Calculated properties

the reaction SiICH3* → CH3* + SiI* on Si-terminated NbSi2(10-12)
functional: optB88-vdW//rev-vdW-DF2
remark: the same calculation in rev-vdW-DF2 missed its lab check; the surface itself rearranges
transition-state energy relative to the adsorbed reactant: 1.13 eV

zirconium nitride (ZrN) (Fm$\bar{3}$m, #225), bound H–vacancy pair, with the vacancy on the Zr site,, H coordinated by 1 N
functional: r2SCAN meta-GGA
H vibrational energy ħω (lowest of three modes, frozen host lattice): 84 meV
second-lowest of the three local vibrational mode energies of H (host atoms fixed): 84 meV
highest H vibrational frequency ħω in the rigid-lattice approximation: 392 meV

amorphous phase of In-Ga-Zn-O with 1:1:4 cation stoichiometry, Ga atom (bonded to 4 O; 3.06 Å from the defect) at interstitial H (charge +1; as a hydroxyl; nearest metals Ga at 2.5 Å, Zn at 2.5 Å, Zn at 2.5 Å, Zn at 2.6 Å and Zn at 2.9 Å)
functional: r2SCAN meta-GGA
remark: such values missed their lab check; a learned potential made the glass
⁷¹Ga NMR quadrupolar coupling parameter C_Q: -14.0 MHz
η (EFG): 0.78

gaseous Te(OH), name: hydroxotellurium
functional: ωB97M-V//ωB97X-D3(BJ)
remark: not checked against measurements
vertical ionization energy: 8.70 eV
AIE: 8.61 eV
electron affinity (vertical): 1.63 eV
adiabatic electron affinity: 1.77 eV
vertical photodetachment energy of the anion: 1.84 eV

diamond cubic Si (Fd-3m), Sn on Si's site next to interstitial F, charge 0, spin 1/2, about Cs symmetry, nucleus: Si with 4 Si at 2.33 to 2.37 Å, 3.22 Å from the atom with the most spin, mean of 2 alike
functional: HSE06 hybrid DFT
remark: this charge is never the stable one; probably depends on the cell's size; the isotropic part lacks core polarization
Si-29 contact hyperfine constant: -29.2 MHz
²⁹Si anisotropic hyperfine parameter b (with A∥ = a + 2b): 0.54 MHz

α-Al$_2$O$_3$ (surface orientation (0001), no adsorbates), ordered monolayer of the thiol C11H25NS (R-SH → RS* + H*, R = 11-aminoundecyl, H* on a surface anion), 3.41 molecules per square nanometre, with 2 in the computational cell
functional: optB88-vdW on rev-vdW-DF2 geometries
remark: this kind of calculation missed its lab check; such changes were mostly too negative
work function change upon coating (vacuum level shift, no band bending): 1.33 eV

clean (110)-oriented RuAl surface, O atom (bonded to Al and 2 Ru of the surface; one of 3 alike) of reacted O3 (split into 3 × O (on Al and Ru)), adsorbate coverage of 1.00 per nm²
functional: RPBE ΔSCF on r2SCAN+rVV10 geometries
remark: its lab check passed, but had no case like this; other products may be lower
binding energy of the O 1s photoemission line (zero at the Fermi level, calibrated using one measured line): 529.78 eV

polar orthorhombic (Pca21) ZrO2 with Y on 6.25% of the cation sites and Nb on 6.25% of the cation sites, stress-free, one quasi-random Zr28Y2Nb2O64 cell, uniform polarization reversal through the tetragonal structure
functional: r2SCAN+rVV10
remark: not checked against measurements; probably an upper bound
activation barrier for ferroelectric switching: 30.9 meV per formula unit